Computed values

At the r2SCAN level, vacancy-assisted Cu migration in TaC (tantalum carbide) (Fm$\bar{3}$m) (substitutional on the Ta site, paired with V_Ta) (remark: this method missed its lab check) shows an E$_{a}$ for diffusion at constant c$_{v}$ of 4.19 eV. At the r2SCAN+rVV10 level, t-HfO$_{2}$ (P42/nmc) (epitaxial constraint: polar phase (101), biaxial strain -1%, orientation chosen by lowest energy for this phase) shows a crystal density of 10.719 g/cm³ and an effective phonon frequency of the polar modes of 172 cm-1. At the r2SCAN level, Ru (P6$_{3}$/mmc) (one-dimensional strain normal to (0001), laterally clamped) (remark: past the first instability in r2SCAN) shows a spacing of the Ru-Ru neighbours stretched most by the load at 9% strain in tension of 2.798 Å, a spacing of the Ru-Ru neighbours stretched most by the load at 12% strain in tension of 2.851 Å, a spacing of the Ru-Ru neighbours stretched most by the load at 15% strain in tension of 2.905 Å, a spacing of the Ru-Ru neighbours stretched most by the load at 18% strain in tension of 2.959 Å, a spacing of the Ru-Ru neighbours stretched most by the load at 21% strain in tension of 3.013 Å and a spacing of the Ru-Ru neighbours stretched most by the load at 24% strain in tension of 3.068 Å. At the ωB97M-V//ωB97X-D3(BJ) level, the gas-phase oxygen transfer MoCl4 + N2O → MoOCl4 + N2 (remark: this method missed its lab check on activation energies) shows a ΔH‡ (298 K, triplet path, vs. separated reactants) of 149.1 kJ mol⁻¹. According to B2GP-PLYP-D3(BJ)//ωB97X-D3(BJ), gaseous MoBr(CO)4⁺ (singlet, cation of: bromotetracarbonylmolybdenum) (remark: a ground state's spin is unsure) has a ΔE$_{elec}$(triplet − singlet) of 0.29 eV. At the r2SCAN level, a vacancy of Si next to interstitial H in alpha-quartz SiO2 (P3221) (charge +1, C1 symmetry) (remark: further local modes may be missing; may depend on the cell's size and k-points) shows a bond length r(H–O) in the defect centre of 0.961 Å, a H···A distance (A = nearest acceptor faced by the defect H, here O) of 2.122 Å, an O–O bond length at the defect of 1.207 Å and a net spin magnetic moment of 2 μ_B. At the optB88-vdW//rev-vdW-DF2 level, the reaction CH3C(C)CH2* + O* → CH3C(C)CH* + OH* on Mo(110) (remark: the same calculation in rev-vdW-DF2 missed its lab check) shows an activation barrier with respect to the separately adsorbed reactants of 1.30 eV. According to B2GP-PLYP-D3(BJ)//ωB97X-D3(BJ), the unimolecular decomposition of PO(OH)$_{2}$(g) to P(OH)$_{2}$(g) and O(g) (remark: not checked against measurements) has a bond dissociation energy D_0 of 5.35 eV. At the r2SCAN+rVV10//rev-vdW-DF2 level, the reaction Ir(MeCp)(chd)* + H* → Ir(chd)* + MeCpH* on Ir(211) (MeCpH: 1-methylcyclopentadiene, chd: 1,3-cyclohexadiene) (remark: the same calculation in rev-vdW-DF2 missed its lab check; the saddle is only one stage's, and another may be higher; DFT didn't follow the whole path) shows an activation barrier with respect to the separately adsorbed reactants of 2.27 eV. At the r2SCAN-D4//ωB97X-D3(BJ) level, an intermediate minimum on the potential energy surface for the gas-phase ligand exchange TiBr4 + AlCl3 → TiBr3Cl + AlBrCl2 (S = 0, new bonds formed and old bonds not yet broken) (remark: not checked against measurements) shows a H − H(separated reactants) at 298 K of -46.7 kJ mol⁻¹. According to HSE06 (relaxed in HSE06), self-trapped holes (a peroxide at charge +2) in amorphous In-Ga oxide (In:Ga = 1:1) (on atoms within a few Å of an O site at the top of the valence band, originally bonded to Ga at 1.85 Å, In at 2.02 Å, In at 2.22 Å, Fermi level at the conduction band minimum, against the perfect film) (remark: a learned potential made the glass; not checked against measurements, and a related check on crystals missed; one site in one model) has a formation energy in charge state +2 of 2.82 eV and a formation energy in charge state +1 of 1.99 eV. According to LAK on r2SCAN geometries, a Ga atom (bonded to 4 O; 3.73 Å from the defect) at interstitial H (charge -1; as a hydroxyl; nearest metals Ga at 2.5 Å, Zn at 2.5 Å, In at 2.7 Å, Zn at 3.0 Å and In at 3.1 Å) in underdense amorphous InGaZnO$_{4}$ of density 5.24 g/cm³ (remark: such values missed their lab check; a learned potential made the glass; it may ionize in a larger cell; metals trap two of the electrons, and in HSE06 such forms are almost never as stable as charge +1; includes a lasting rearrangement of the glass) has a ⁷¹Ga quadrupolar coupling constant C_Q of 14.4 MHz. According to PBE0-D3(BJ)//ωB97X-D3(BJ), the gas-phase dissociative ionization e⁻ + Pt(CO)3(NH3) → Pt(CO)3⁺ + NH3 + 2 e⁻ (remark: not checked against measurements) has a thermochemical threshold at 0 K of 8.82 eV. At the PBEsol on r2SCAN+rVV10 geometries level, TiO$_{2}$ (anatase, 16 f.u.) with 2 of the Ti sites occupied by B and 1 of the O sites vacant (lowest-energy arrangement identified, zero stress, space group P$\bar{1}$, ideal anatase cell setting with a ≤ b) (remark: not checked against measurements) shows an average oxygen Born charge along a of -2.97 e, a mean Born effective charge Z*$_{bb}$ of O of -2.81 e and a mean Z*$_{cc}$(O) of -2.60 e. At the rev-vdW-DF2 level, the reaction Ni(tmeda)Cl2* + SiH3* → Ni(tmeda)Cl* + SiH3Cl* on Si-terminated NiSi2(111) (tmeda: tetramethylethylenediamine) (remark: this method missed its lab check; the path may rise further; only an estimate, as no saddle converged; further bonds break past the saddle) shows an activation barrier with respect to the separately adsorbed reactants of 0.94 eV. At the r2SCAN+rVV10 level, HfCp2Me2 adsorbed on Si(100)-(2×1), with one OH and one H on each dimer, and every OH on the same side of the row (molecular adsorption, coverage 0.85 nm⁻²) shows a surface deformation energy of 0.11 eV, a distortion energy of the adsorbate, E$_{dist}$,ads of 0.03 eV, an E$_{int}$ between the deformed adsorbate and surface of -0.89 eV and an E$_{ads}$,nl (nonlocal dispersion part of the adsorption energy) of -0.46 eV.